Computed values

| Crystal | System | Theory | Result |
|---|---|---|---|
| homogeneous gas-phase silylation step Ti(CH₃)Cl₃ + Si₂H₆ → Ti(SiH₃)(CH₃)Cl₂ + SiH₃Cl | - | ωB97X-D3(BJ) | reacting Ti-Cl bond length in reactant 1 2.17 Å; MBO of the reacting Ti–Cl bond in reactant 1 1.15; Hirshfeld partial charge on the Ti atom of the first reactant 0.45 e; r_Si–Si (reacting bond, reactant 2) 2.33 Å; Mayer bond order for the Si-Si bond of the second reactant that undergoes reaction 0.95; Hirshfeld charge q(Si) at the reaction centre of the second reactant 0.2 e |
| formation of TiCl₃ and CH₃Cl from TiCl₄ and CH₃ via gas-phase abstraction | - | ωB97X-D3(BJ) | reacting Ti-Cl bond length in reactant 1 2.16 Å; MBO of the reacting Ti–Cl bond in reactant 1 1.20; Hirshfeld partial charge on the Ti atom of the first reactant 0.42 e |
| gaseous TiCl2I⁺ | singlet, cation of: dichloroiodotitanium | ωB97X-D3(BJ) | distance between the central Ti atom and a coordinating Cl atom 2.101 Å; Ti–I distance 2.422 Å; angle between two Ti–Cl bonds 113 degrees; Cl-Ti-I bond angle 112 degrees |
| gaseous TiCl(NH2)⁻ | doublet, anion of: amidochlorotitanium | ωB97X-D3(BJ) | Ti–Cl distance 2.325 Å; Ti–N distance 1.948 Å; Cl-Ti-N bond angle 156 degrees |
| gaseous TiClI | name: chloroiodotitanium | ωB97X-D3(BJ) | Ti–Cl distance 2.247 Å; Ti–I distance 2.583 Å; Cl-Ti-I bond angle 179 degrees |
| gaseous TiCl2(NH2)2⁻ | doublet, anion of: diamidodichlorotitanium | ωB97X-D3(BJ) | distance between the central Ti atom and a coordinating Cl atom 2.354 Å; distance between the central Ti atom and a coordinating N atom 1.943 Å; angle between two Ti–Cl bonds 110 degrees; smallest Cl–Ti–N bond angle 109 degrees; θ_max(Cl–Ti–N) 111 degrees; angle between two Ti–N bonds 106 degrees |
| TiCl₄ + AlH₃ → TiHCl₃ + AlH₂Cl (gas-phase ligand exchange) | - | ωB97X-D3(BJ) | reacting Ti-Cl bond length in reactant 1 2.16 Å; MBO of the reacting Ti–Cl bond in reactant 1 1.20; Hirshfeld partial charge on the Ti atom of the first reactant 0.42 e; Al–H bond length (reacting bond, second reactant) 1.59 Å; Mayer bond index for the Al-H bond that reacts in the second reactant 0.95; Hirshfeld (stockholder) charge of aluminum in the second reactant 0.49 e |
| gaseous TiCl(NMe2) | name: chloro(dimethylamido)titanium | ωB97X-D3(BJ) | Ti–Cl distance 2.267 Å; Ti–N distance 1.885 Å; Cl-Ti-N bond angle 140 degrees |
| gaseous TiCl2(OEt)⁺ | singlet, cation of: dichloro(ethoxo)titanium | ωB97X-D3(BJ) | distance between the central Ti atom and a coordinating Cl atom 2.126 Å; Ti–O distance 1.674 Å; angle between two Ti–Cl bonds 114 degrees; smallest Cl–Ti–O bond angle 111 degrees; θ_max(Cl–Ti–O) 112 degrees |
| gas-phase insertion transition state [Ti(CH₃)Cl₃···SiH₂]‡ leading to Ti(SiH₂Cl)(CH₃)Cl₂ | elementary reaction 2 of 2 in the spin-singlet route | ωB97X-D3(BJ) | titanium–chlorine distance for the bond that the reaction cleaves 3.23 Å; Mayer bond order of the Ti–Cl bond broken in the reaction 0.12; r(Ti–Si) for the bond made in the reaction 2.48 Å; Mayer bond order of the Ti–Si bond formed in the reaction 0.92; r(Si–Cl) for the bond made in the reaction 2.08 Å; Mayer bond order of the Si–Cl bond formed in the reaction 1.05 |
| gaseous TiCl(OMe)3 | - | PBE0-D3(BJ) | distance from the central Ti to the ligand Cl atom 2.241 Å; distance from the central Ti to the ligand O atom 1.768 Å; IAO atomic charge at the Ti center 1.43 e; Bader charge of the central Ti atom 2.27 e |
| gaseous TiCl(NH2)3⁺ | doublet, cation of: triamidochlorotitanium | ωB97X-D3(BJ) | Ti–Cl distance 2.158 Å; shortest Ti–N bond length (central atom to ligand) 1.829 Å; longest center-to-ligand Ti–N distance 2.082 Å; smallest Cl–Ti–N bond angle 104 degrees; θ_max(Cl–Ti–N) 117 degrees; smallest N–Ti–N valence angle 97 degrees |